Calculated properties

Crystal, Symmetry, System, Functional, Remark, Result, observed
Sc4Co2Au, -, "(0001)-cut slab, about 14 Å thick (on the ordered crystal's own axes), with Zr for the outermost Sc", MS1, -, work function 2.7 eV, -
Ca4S3, R-3m, "(10-11) surface, 10.2 Å film", r2SCAN, -, average distance from each atom to its closest neighbor 2.699 angstrom; vertical distance between the film's topmost and bottommost nuclei 9.765 angstrom; shortest interatomic distance 2.565 angstrom, -
L12 Ni3Sn, -, "titanium atom occupying a nickel lattice site (TiNi), 1 in 24", HSE06, -, density of states N(E) averaged over approximately E_F ± 0.4 eV 0.375 states/eV per atom, -
Y2VIr3, R-3m, "neutral Y-on-V antisite, 24-atom cell, from the pure elements", r2SCAN, -, formation enthalpy 1.2 eV, -
InGa3Sb4, "P3m1, No. 156", -, HSE06, -, calculated widest DOS gap near the Fermi level E_F 0.333 eV; calculated energy separation between the highest filled and lowest empty states 0.333 eV, "Ga0.75In0.25Sb (alloy, F-43m): band gap = 0.5 eV (polycrystal, 300 K, electrical and optical)"
La2NiTiO6(010) surface, "P21/c, No. 14", 5.5 Å film, r2SCAN+rVV10, -, largest on-site spin moment 1.607 μB, -
PbFe2HfO6(010) surface, "Pmn21, No. 31", 11.1 Å film, PBEsol+DMFT, not the ground state, highest long-lived on-site d-electron moment in the paramagnetic (PM) phase 4.717 μB; max. d-shell μ_inst 4.743 μB, -
tavorite-type FeSO4F, "C2/c, No. 15", "nickel atom occupying an iron lattice site (NiFe), 1 in 4", HSE06, not the ground state; doubtful: the cell isn't fully relaxed, calculated widest DOS gap near the Fermi level E_F 1.842 eV; calculated energy separation between the highest filled and lowest empty states 1.842 eV; net magnetic moment of the simulation cell (spin only) 16 μB; largest on-site spin moment 4.244 μB, -
rhombohedral NdOF(0001) surface, "R-3m, No. 166", 13.0 Å film, HISS, -, largest on-site spin moment 2.899 μB, -
SrPtO3(11-20) surface, "R-3, No. 148", 11.1 Å film, HSE06, -, average distance from each atom to its closest neighbor 2.054 angstrom; vertical distance between the film's topmost and bottommost nuclei 10.35 angstrom; shortest interatomic distance 1.868 angstrom, -
Pd3Au3Cu2(100) surface, "Immm, No. 71", 7.8 Å film, HSE06, -, work function 5.1 eV, -
CaBiO2I(110) surface, "Cmcm, No. 63", 10.5 Å film, HSE06, -, ionization energy 6.0 eV, -